Task: estimate the HISS result for ZrCu3 in C2/m, No. 12.
Answer: N(E) within ~0.4 eV of EF 0.633 states/eV per atom

Task: estimate the r2SCAN+rVV10+SOC result for TiMo5IrAg in Pmm2, No. 25.
Answer: N(E) within ~0.4 eV of EF 0.923 states/eV per atom

Task: estimate the HSE result for LaRu2GeN in Cmcm, No. 63.
Answer: N(E) within ~0.4 eV of EF 0.364 states/eV per atom

Q: What does r2SCAN+D3(BJ)-ATM give for a neutral Ca antisite on the La site (Ca_La) in BaCa2LaAg4 in R-3m, No. 166 (32 atoms/cell)?
A: The N(E) within ~0.4 eV of EF is 0.671 states/eV per atom.

Task: estimate the vdW-DF-C09 result for P substituting for C (site 1 of 3) in SnSi5C3Ge3 in Pmm2 (1 in 12).
Answer: N(E) within ~0.4 eV of EF 0.111 states/eV per atom

Q: What does BEEF-vdW give for Hf on the Zr site (Hf_Zr) in ZrIr2In in P4/mmm, No. 123 (on 1 of 8 sublattice sites)?
A: The N(E) within ~0.4 eV of EF is 0.399 states/eV per atom.

Task: estimate the DFT-LDA result for Mg4Sc6HfZr in I4/mmm.
Answer: N(E) within ~0.4 eV of EF 1.111 states/eV per atom

Task: estimate the N12 result for a neutral Ga antisite on the Al site (Ga_Al) in ordered ScGa2.5Al0.5 in Pbam, No. 55 (32 atoms/cell).
Answer: N(E) within ~0.4 eV of EF 0.380 states/eV per atom

Q: What does GGA-PBEsol give for HfV3O8 in Pmmm, No. 47?
A: The N(E) within ~0.4 eV of EF is 0.563 states/eV per atom, the spin polarization ratio near the Fermi energy is 91.43 % and the maximum local spin moment is 0.947 μB.

Q: What does optB88-vdW give for a neutral Te vacancy (V_Te) (2-fold site) in Pt3Te8 in R-3, No. 148 (33 atoms/cell)?
A: The N(E) within ~0.4 eV of EF is 0.504 states/eV per atom.

Q: What does HSE give for a neutral Sr antisite on the Ta site (Sr_Ta) (site 1 of 2) in NaSr2Ta3O9 in P-3m1, No. 164 (45 atoms/cell) (remark: doubtful: the average over energy may be far from the value at the Fermi level itself, and can even change the other way)?
A: The N(E) within ~0.4 eV of EF is 0.117 states/eV per atom.

Q: What does GGA-PBEsol give for Y5Pt2Ag in Fmmm, No. 69?
A: The N(E) within ~0.4 eV of EF is 1.029 states/eV per atom.

Task: estimate the r²SCAN result for Si on the As site (Si_As) (site 2 of 2) in Cs2Mo3As3 in P-6m2, No. 187 (on 1 of 12 sublattice sites).
Answer: N(E) within ~0.4 eV of EF 0.510 states/eV per atom

Q: What does r²SCAN give for Ba substituting for Rb in Rb2KNiF6 in Fm-3m (1 in 8) (remark: doubtful: the cells may be in different spin or electronic states, so their differences needn't come from the stated change)?
A: The N(E) within ~0.4 eV of EF is 0.458 states/eV per atom, the spin polarization ratio near the Fermi energy is -48.61 %, the total spin magnetic moment of the cell is 11 μB and the maximum local spin moment is 2.118 μB.

Q: What does DFT-LDA give for a neutral O vacancy (V_O) in LuLaO2 in R-3m, No. 166 (28 atoms/cell)?
A: The N(E) within ~0.4 eV of EF is 0.312 states/eV per atom.

Q: What does vdW-DF-cx give for Hf2TiSnTe2S6 in Pm, No. 6?
A: The N(E) within ~0.4 eV of EF is 0.237 states/eV per atom.